Crystal, Symmetry, Case, Functional, Result
Ti4O, Pm-3m, -, DFT (PBEsol), density of states within about 0.2 eV of the Fermi level 0.801 states/eV per atom; shear modulus (Hill average) 88.00 GPa; Young's modulus (Hill average) 223.7 GPa; elastic constant C11 264.7 GPa; elastic constant C12 112.0 GPa; elastic constant C44 96.73 GPa
L21 Co2CrIn, -, on the lattice of TiCo2In, PBEsol+SOC, "density of states within about 0.2 eV of the Fermi level 1.286 states/eV per atom; largest spin moment on one atom 1.952 μB; largest orbital moment on one atom, in size 0.016 μB"
Mg2PbSnTe4, P2/m, -, r2SCAN meta-GGA, volume 30.1 Å³/atom
As2La3Se, Immm, on the lattice of La3As2S, HSE06 hybrid DFT, lowest optical phonon at the zone centre (negative if imaginary) 88.24 cm⁻¹